Simulation summary

Q: What does r2SCAN meta-GGA give for Zn2InGa3 (C2/m)?
A: The DOS at the Fermi level is 0.29 per eV per atom.

Q: What does r2SCAN meta-GGA give for tetragonal Zr2PdZn (I4/mmm, No. 139)?
A: The DOS at the Fermi level is 1.02 per eV per atom.

Q: What does r2SCAN meta-GGA give for orthorhombic Hf3Mo2Pd (Cmmm, No. 65)?
A: The DOS at the Fermi level is 1.01 per eV per atom.

Q: What does r2SCAN+rVV10 give for tetragonal SrRhGe (P4/nmm, No. 129)?
A: The DOS at the Fermi level is 0.46 per eV per atom.